Computed values

Compound  Case  Theory  Remark  Thermodynamic threshold energy at 0 K [eV]
gas-phase dissociative ionization e⁻ + NbO(OMe)3 → Nb(OMe)3 + O⁺ + 2 e⁻  -  B2GP-PLYP-D3(BJ)//ωB97X-D3(BJ)  not checked against measurements  21.48
gas-phase ion-pair formation e⁻ + MoCl(PMe3) → Mo(PMe3)⁺ + Cl⁻ + e⁻  -  CCSD(T)//ωB97X-D3(BJ)  not checked against measurements  6.46
the gas-phase ion-pair formation e⁻ + MoO2(NEt2) → MoO2⁻ + NEt2⁺ (rearranged) + e⁻  -  B2GP-PLYP-D3(BJ)//ωB97X-D3(BJ)  not checked against measurements  7.23
gas-phase reaction e + (CF3)2CHOH → OH⁺ + CF3CHCF3 + 2e  parent molecule: hexafluoroisopropanol  CCSD(T)//ωB97X-D3(BJ)  -  17.01
gas-phase dissociative electron attachment e⁻ + Si(OH)2(OMe) → Si(OH)2 + OCH3⁻  -  CCSD(T)//ωB97X-D3(BJ)  not checked against measurements  1.32
the gas-phase dissociative electron attachment e⁻ + SiCl3(OH) → SiCl2(OH)⁻ + Cl  -  PBE0-D3(BJ)//ωB97X-D3(BJ)  not checked against measurements  2.24
gas-phase dissociative electron attachment e⁻ + ZrCp2Cl → ZrCp2⁻ + Cl  -  PBE0-D3(BJ)//ωB97X-D3(BJ)  not checked against measurements  4.72
ion-pair production in the gas phase (e + InI2 → InI⁺ + I⁻ + e)  -  r2SCAN-D4//ωB97X-D3(BJ)  not checked against measurements  6.90
gas-phase dissociative electron attachment e⁻ + isoprene → CH2CHCCH2 + CH3⁻  parent molecule: 2-methyl-1,3-butadiene  ωB97M-V//ωB97X-D3(BJ)  not checked against measurements  3.77
the gas-phase dissociative ionization e⁻ + SnOF → SnF⁺ + O + 2 e⁻  -  CCSD(T)//ωB97X-D3(BJ)  not checked against measurements  10.64
gas-phase dissociative electron attachment e⁻ + SiH3(NHMe) → SiH2(NHMe) + H⁻  -  CCSD(T)//ωB97X-D3(BJ)  not checked against measurements  3.11
gas-phase ion-pair formation e⁻ + Ta(allyl)Cl4 → Ta(allyl)Cl3⁺ + Cl⁻ + e⁻  -  B2GP-PLYP-D3(BJ)//ωB97X-D3(BJ)  not checked against measurements  6.81
dissociative electron ionisation of an isolated NbO(OH)2 molecule into Nb(OH)2⁺, atomic oxygen and 2 outgoing electrons  -  PBE0-D3(BJ)//ωB97X-D3(BJ)  not checked against measurements  14.17
electron-induced loss of a singly charged bromine cation from gas-phase CHF2Br leaving neutral CHF2 and 2 free electrons  -  r2SCAN-D4//ωB97X-D3(BJ)  -  14.70
the gas-phase ion-pair formation e⁻ + SiH3(StBu) → SiH2(StBu)⁺ + H⁻ + e⁻  -  ωB97M-V//ωB97X-D3(BJ)  not checked against measurements  9.62
gas-phase dissociative electron attachment e⁻ + tBuCl → CH3CClCH3 + CH3⁻  parent molecule: tert-butyl chloride  PBE0-D3(BJ)//ωB97X-D3(BJ)  not checked against measurements  3.57
dissociative electron ionisation of an isolated AsO2Cl molecule into AsO2⁺, atomic chlorine and 2 outgoing electrons  -  CCSD(T)//ωB97X-D3(BJ)  not checked against measurements  13.31
the gas-phase dissociative ionization e⁻ + GeClBr2 → GeClBr + Br⁺ + 2 e⁻  -  r2SCAN-D4//ωB97X-D3(BJ)  not checked against measurements  13.47
gas-phase dissociative ionization e⁻ + Ni(acac) → Ni + acac⁺ (rearranged) + 2 e⁻  acac: acetylacetonato  B2GP-PLYP-D3(BJ)//ωB97X-D3(BJ)  not checked against measurements  12.49
ion-pair production in the gas phase (e + CHF2CF2 → CHF2CF⁺ + F⁻ + e)  parent molecule: 1,1,2,2-tetrafluoroethyl radical  r2SCAN-D4//ωB97X-D3(BJ)  not checked against measurements  11.52
reaction W(CO)(NO)(g) + e⁻ → W(CO)(g) + NO⁻(g)  -  ωB97M-V//ωB97X-D3(BJ)  not checked against measurements; unsure, as CCSD(T) disagrees; a ground state's spin is unsure  3.03
dissociative electron ionisation of an isolated MoOBr4 molecule into MoOBr3⁺, atomic bromine and 2 outgoing electrons  -  B2GP-PLYP-D3(BJ)//ωB97X-D3(BJ)  not checked against measurements  9.63
electron-induced loss of a singly charged fluorine cation from gas-phase PtF5 leaving neutral PtF4 and 2 free electrons  -  PBE0-D3(BJ)//ωB97X-D3(BJ)  not checked against measurements  18.71
gas-phase dissociative electron attachment e⁻ + GeMe3Cl → GeMe2Cl + CH3⁻  -  CCSD(T)//ωB97X-D3(BJ)  not checked against measurements  3.42